Simulation summary

Within PET-MAD-S 1.6 (machine-learned potential), Ag₆Al (001) (space group I4/mmm) (thickness t = 13.5 Å) is found to have a surface energy γ of 1.04 J/m².

Au₂Sn₂Sb (010) (space group Cmc2₁) (thickness t = 12.6 Å) was studied in GGA-PBEsol, where its surface energy γ equals 0.54 J/m².

Within DFT-LDA, SrTe₃ (100) (space group P4̄2₁m) (thickness t = 7.8 Å) (remark: doubtful: it includes the strain energy of another functional's geometry) is found to have a surface energy γ of 0.20 J/m².

TiTa₂Nb₂ (100) (space group C2/m) (thickness t = 13.4 Å) was studied in HSE (remark: doubtful: it includes the strain energy of another functional's geometry), where its surface energy γ equals 2.85 J/m².

Within HSE, NaSO₂Br (010) (space group P2₁/m) (thickness t = 8.2 Å) (remark: doubtful: it includes the strain energy of another functional's geometry) is found to have a surface energy γ of 0.10 J/m².

Within HSE03, the (10-10) surface of Sc4PtNi2Au (space group R-3m) (6.6 Å film) (remark: doubtful: it includes the strain energy of another functional's geometry) is found to have a surface energy γ of 1.44 J/m².

Within r²SCAN, the (10-10) surface of Sc4RhPd2Ga (space group R-3m) (6.7 Å film) is found to have a surface energy γ of 1.55 J/m².

Within HSE, Sr₈Ca (001) (space group I4/mmm) (thickness t = 5.9 Å) (remark: doubtful: it includes the strain energy of another functional's geometry) is found to have a surface energy γ of 0.34 J/m².

Within GGA-PBEsol, CaMgIn (100) (space group P4/nmm) (thickness t = 13.3 Å) is found to have a surface energy γ of 0.80 J/m².

Within GGA-PBEsol, Fe₄Al₃ (101) (space group I4/mmm) (thickness t = 8.7 Å) is found to have a surface energy γ of 2.43 J/m².

Within r²SCAN, Mg₂YAg (110) (space group F4̄3m) (thickness t = 7.4 Å) is found to have a surface energy γ of 0.96 J/m².

Mn₂AuC (112̄0) (space group R3̄m) (thickness t = 5.8 Å) was studied in WC (remark: doubtful: it includes the strain energy of another functional's geometry), where its surface energy γ equals 2.36 J/m².

YCuSi (112̄0) (space group P6̄m2) (thickness t = 16.3 Å) was studied in PET-OMat-S (machine-learned potential), where its surface energy γ equals 1.51 J/m².

The (100) surface of SrNiGeN (space group P4/nmm) (5.6 Å film) was studied in r²SCAN, where its surface energy γ equals 1.29 J/m².

Within HSE, MgHg₂S₃ (100) (space group Cmc2₁) (thickness t = 18.4 Å) is found to have a surface energy γ of 0.19 J/m².

VSn₂ (0001) (space group P6₄22) (thickness t = 7.3 Å) was studied in PET-OMat-S (machine-learned potential), where its surface energy γ equals 0.73 J/m².